{"compound": "AgCu7", "space_group": "Fm-3m", "method": "DFT (PBEsol)", "N(E) within ~0.2 eV of E_F [states/eV per atom]": 0.313, "arithmetic mean of the Voigt and Reuss shear moduli [GPa]": 59.31, "aggregate Young's modulus Y (VRH) [GPa]": 158.0, "single-crystal elastic constant C11 [GPa]": 198.1, "single-crystal elastic constant C12 [GPa]": 135.9, "single-crystal elastic constant C44 [GPa]": 91.20}
{"compound": "RuCoNiSi6", "space_group": "Imm2", "system": "at 3 GPa", "method": "DFT (PBEsol)", "N(E) within ~0.2 eV of E_F [states/eV per atom]": 0.330}
{"compound": "ScZrP2", "space_group": "R-3m", "method": "hybrid DFT (HSE06)", "N(E) within ~0.2 eV of E_F [states/eV per atom]": 0.314, "average electron speed at the Fermi level [10⁵ m/s]": 7.635}
{"compound": "Ti4InCN2", "space_group": "P-6m2", "system": "constrained to the Ti4AlCN2 lattice", "method": "mBEEF", "N(E) within ~0.2 eV of E_F [states/eV per atom]": 0.422}